First-principles data

Task: estimate the r2SCAN+rVV10 with HSE06 band edges result for a H interstitial defect (H_i) in tetragonal DyCsS4 in P4/nbm, #125 (in the growth environment that most promotes this defect).
Answer: formation energy (charge +1, Fermi level at VBM) 1.36 eV and formation energy (charge -1, Fermi level at VBM) 2.04 eV

Task: estimate the r²SCAN result for Mo_i migration in wurtzite ZnO (charge state +3, unpaired electrons: 3) (remark: In r2SCAN a form with the displaced host atom further from the guest, or the host further rearranged, lies up to 0.2 eV below the lowest compact form; this method missed its lab check).
Answer: migration barrier in the (0 0 1) plane 0.97 eV

Task: estimate the r2SCAN with HSE06 band edges result for a H interstitial defect (H_i) in trigonal FrScSe2O8 in P-3, #147.
Answer: zero-phonon line (ZPL) for electron capture at q = 0 3.29 eV, Franck–Condon shift for electron capture at charge 0 1.86 eV, average phonon energy for electron capture in charge state 0 69 meV, classical activation energy for non-radiative electron capture by a centre of charge 0 0.28 eV, E_em (radiative e⁻ capture, initial charge 0) 1.43 eV and free-to-bound emission linewidth at 300 K (electron capture in charge state 0) 0.90 eV

Q: What does r²SCAN give for the C15 Mo2Hf (311) surface (terminated by a half layer of Mo over Hf)?
A: The specific surface energy is 2.8 J/m^2.

Task: estimate the HSE06 result for the Ga self-interstitial (Ga_i) in monoclinic Cr2GaRbO8 in C2/m, #12.
Answer: (+2/+3) level relative to the valence band maximum 0.53 eV and (+2/+3) level's depth below the conduction band minimum 3.23 eV

Task: estimate the r²SCAN result for the (010) surface of Ca4Hf4O11 in Pm (ending in Ca2O over 2 O and, on the other side, ending in 2 O over 2 Hf, 2 O and Ca2O2).
Answer: mean surface energy γ 1.14 J/m^2, position of filled surface states above the valence band edge 0.29 eV and directionally averaged mean tensile surface stress f 1.0 N/m

Task: estimate the r²SCAN result for the cubic Ca3AsN (210) surface in Pm-3m, #221 (terminated by a half layer of CaAs over Ca2N).
Answer: specific surface energy 1.1 J/m^2

Task: estimate the r²SCAN result for the (111) surface of Heusler MgNi2In in Fm-3m (ending in Mg over Ni).
Answer: workfunction 3.4 eV

Task: estimate the HSE06 result for a H interstitial defect (H_i) in cubic ZnCd7Te8 in F-43m, #216.
Answer: (−1/+1) level relative to the valence band maximum 1.19 eV and (−1/+1) level's depth below the conduction band minimum 0.41 eV

Q: What does HSE06 give for an O interstitial defect paired with an O interstitial defect (O_i–O_i) in β-Si3N4 (remark: O_i–O_i(-4) may not be converged; O_i–O_i can rearrange into a lower defect; the host may rearrange around O_i(-2))?
A: The pair binding energy for n-type limit, E_F = E_c (positive = bound) is -1.28 eV.

Task: estimate the r²SCAN result for Sc6GeS5 in C2/m.
Answer: formation energy -1.9 eV/atom

Q: What does r2SCAN+rVV10 give for a self-trapped hole in SrSbS2F in P-1?
A: The polaron binding energy is 0.18 eV, the trap level above the valence band edge is 0.86 eV and the energy cost of the lattice distortion is 0.68 eV.